formula & symmetry & case & theory & remark & result \\
\hline
fluorosilicate glass (SiOF) with 7% F (modelled as Si36F8O68) & - & reaction Si-F + H2S → Si-SH + HF of one molecule with one Si-F bond, at one 1.58 Å bond picked as typical, with the attacked Si bonded to F at 1.58, O at 1.60, O at 1.62 and O at 1.62 Å, and the leaving F to 1 Si & transition-state theory on r2SCAN+rVV10 & not checked against measurements; the glass is a bond-switching model; no tunnelling or back reaction & log₁₀(k$_{0}$/s⁻¹) at 25 °C, with the zero-point term absorbed into the prefactor k$_{0}$ 12.2; log10(k/s⁻¹) at 400 °C, with the molecule already next to the bond -5.0; log10 of the reaction rate per bond in s⁻¹ at 400 °C, in equilibrium with the gas at 1 bar -8.3; log₁₀(k$_{0}$/s⁻¹) at 400 °C, with the zero-point term absorbed into the prefactor k$_{0}$ 11.6; log10(k/s⁻¹) at 900 °C, with the molecule already next to the bond 1.9; log10 of the reaction rate per bond in s⁻¹ at 900 °C, in equilibrium with the gas at 1 bar -2.4 \\
silicon-doped Zn$_{2}$SnO$_{4}$ (P$_{4122}$) with Si substituting on 6.25% of Sn sites (7.7×10²⁰ cm⁻³) & - & periodically repeated neutral dopants, lattice constants fixed at the undoped r2SCAN values, no SOC & TASK on r2SCAN geometries & not checked against measurements & doped-to-undoped conduction band velocity ratio at the filling level for one electron per dopant, corrected for supercell band folding 0.99; retained spectral weight (unfolded conduction band, at the level for 1 electron/dopant) 98 %; silicon admixture in the conduction band at the level reached if each dopant gave one electron 0.3 %; fraction of the conduction band on the replaced host atom prior to doping, at the filling level for one electron per dopant 1.5 % \\
baddeleyite (zirconia) & - & Si$_\text{Zr}$-Nb$_\text{Zr}$ pair, charge +1, C1 symmetry, local vibrational mode: the 2nd highest of 2, mainly a stretch of O-Si & HSE06 at r2SCAN's lattice & its lab check passed, but had no case like this & ν$_{harm}$ 876 cm^-1 \\
diamond-cubic germanium & Fd$\bar{3}$m & Vac$_\text{Ge}$-As$_\text{Ge}$ pair, at the measured lattice, charge -2, spin 1/2, about Cs symmetry, nucleus: As with 3 Ge at 2.47 to 2.48 Å, part of the defect, 3.52 Å from the atom with the most spin & PBEsol on HSE06 geometries & probably depends on the cell's size; sensitive to the k-mesh; the isotropic part lacks core polarization; in a test radical the isotropic part was over 25% off the all-electron value & Fermi contact hyperfine constant of ⁷⁵As -5.49 MHz; b(⁷⁵As) (anisotropic hf term, A∥ = a + 2b) 1.32 MHz \\
initially clean Mo(100) with 15.2 F atoms added per nm² & - & recoil ejection of F from the surface, T = 0 K, cell area A = 0.79 nm², E$_{recoil}$ = 4.841 eV, outward and ⊥ surface, outermost F bound to 2 substrate Mo atoms, single trajectory & r2SCAN molecular dynamics & - & peak pull-back force F$_{max}$(F) 3.14 eV/Å; displacement of F along the outward surface normal at the maximum restoring force 0.62 Å; trajectory angle to the surface normal upon detachment of the fluorine 4 degrees; tangential kinetic energy of the fluorine atom as it breaks free of the surface 0.00 eV; slab KE as F clears the surface 0.14 eV; maximum displacement magnitude among slab atoms when the F recoil has just cleared the surface 0.20 Å \\
BN & F-43m & C on N's site next to Si on B's site, charge +1, spin 1/2, about C3v symmetry, nucleus: N with 3 B at 1.57 Å and 1 Si at 1.69 Å, 2.81 Å from the atom with the most spin, mean of 3 alike & HSE06 & probably depends on the cell's size & nitrogen-14 hyperfine interaction tensor eigenvalue closest to zero -0.44 MHz; intermediate-magnitude principal value of the ¹⁴N hyperfine tensor -0.45 MHz; largest-magnitude principal value of the ¹⁴N hyperfine tensor 4.75 MHz; core-polarization contribution to the ¹⁴N isotropic hyperfine coupling constant -1.64 MHz \\
α-quartz silica & P3$_{2}$21 & Li$_\text{i}$-Mg$_\text{Si}$ pair, total magnetic moment 1 μB for q = 0 and 0 μB for q = -1 & DD-r2SCAN & such values missed their lab check & PL FWHM (0 K, electron capture, initial charge 0) 0.75 eV; emission FWHM at 0 K for hole capture in charge state -1 0.73 eV \\
splitting of surface-bound Si$_{2}$H$_{6}$ into adsorbed SiH$_{3}$SiH$_{2}$ and one hydrogen adatom on the silicon-terminated (10$\bar{1}$2) face of TaSi$_{2}$ precovered with 7.9 bromine atoms per square nanometer & - & slab area 1.53 × 10⁻¹⁴ cm² per cell & harmonic transition-state theory on r2SCAN+rVV10//rev-vdW-DF2 & the same calculation in rev-vdW-DF2 missed its lab check on clean surfaces' barriers; the surface itself rearranges; it may split as it lands; the layer has a lower arrangement that the search missed; the saddle has no imaginary mode on a rigid slab; the layer rearranges into a higher form than its reference, and a lower one may exist; may include a further rebuilding of the surface; DFT didn't follow the whole path & log10 of the forward rate constant in s⁻¹ at 200 °C -0.2; log10 of the forward rate constant in s⁻¹ at 300 °C 1.6; log10 of the forward rate constant in s⁻¹ at 400 °C 2.9 \\
O diffusion into the Al/Ru-terminated RuAl(110) surface & - & most weakly bound O adatom at a coverage of 10.5 atoms/nm² (8 per cell), the rest remaining adsorbed, from its most stable surface site to its most stable subsurface site within 2.15 Å of the surface & RPBE on rescaled rev-vdW-DF2 geometries & not checked against measurements; the saddle leads to a state with another adatom moved & overall ΔE‡ (no ZPE correction) 1.37 eV \\
O diffusion into the Ni/Si-terminated NiSi(010) surface & - & cell axes with b < a < c, 1.7 O/nm², from the most stable site within the top 2.15 Å to the most stable site 2.15–4.3 Å below the surface & rev-vdW-DF2 & not checked against measurements; the saddle leads to a state with a displaced host atom & overall ΔE‡ (no ZPE correction) 0.67 eV \\
a-In–Ga–Zn–O with cation ratio In:Ga:Zn = 1:1:4 & - & Zn atom (bonded to 4 O; 3.96 Å from the defect) at interstitial H (charge +1; as a hydroxyl; nearest metals Zn at 2.3 Å, Ga at 2.6 Å, Ga at 2.7 Å, In at 2.9 Å and Zn at 2.9 Å) & r2SCAN & such values missed their lab check; a learned potential made the glass & ⁶⁷Zn quadrupolar coupling constant C_Q -30.7 MHz; η$_{Q}$ 0.28 \\
aqueous cleavage of the Si-O bond of Si(OH)2-O in the ring Si(OH)2O(Si(OH)2O)3 (a cluster model of SiO2) by water (helped by H3PO4) & - & 3 added explicit waters, c(etchant) = 1 mol/L, along the associative path & PBE0-D3(BJ)/SMD//B3LYP-D4 & this method missed its lab check & Gibbs free energy change from the separated reactants to the product complex at 25 °C 3.8 kJ mol⁻¹ \\
gaseous Sn(CH3)2F2 & - & - & ωB97X-D3(BJ) & - & permanent dipole moment 4.37 D \\
monoclinic HfO2 & P21/c & Si on Hf's site next to interstitial Cu, charge +2, spin 1/2, about C1 symmetry, nucleus: Cu with 5 O at 1.91 to 2.24 Å, 1 Si at 2.52 Å and 1 Hf at 2.74 Å, part of the defect and with the most spin & r2SCAN on HSE06 geometries & transition-metal guests' couplings missed their lab check; much of the isotropic part may be the PAW potential's error; the orbital term is left out, and may be large & copper-63 isotropic hyperfine parameter -293 MHz \\
S-doped wurtzite Zn$_{0.67}$Mg$_{0.33}$O (8.33% anion substitution) & - & unstressed, disorder represented by a single Zn$_{32}$Mg$_{16}$O$_{44}$S$_{4}$ quasirandom cell & HSE06 & not checked against measurements & electromechanical coupling coefficient k_t² 9.7 % \\
otherwise adsorbate-free Si(001)-(2×1) & - & reaction SnH3* → SnH2* + H* (decomposition of an adsorbed fragment; the group's H moves to a surface Si atom that is three or more bonds from its site, and its Sn atom bonds to a surface Si atom that is two bonds from its site) at the two atoms of one dimer (Si-SnH3 and Si-H), slab model with a 2.36 nm² lateral cell & transition-state theory on RPBE//r2SCAN+rVV10 & r2SCAN+rVV10 missed its lab check on barriers; a state with two lone dangling bonds may have a lower, spin-polarized form & base-10 logarithm of the barrier-crossing rate constant in s⁻¹ at 400 °C 9.4; base-10 logarithm of the barrier-crossing rate constant in s⁻¹ at 600 °C 9.9; base-10 logarithm of the barrier-crossing rate constant in s⁻¹ at 800 °C 10.3; base-10 logarithm of the barrier-crossing rate constant in s⁻¹ at 1000 °C 10.6 \\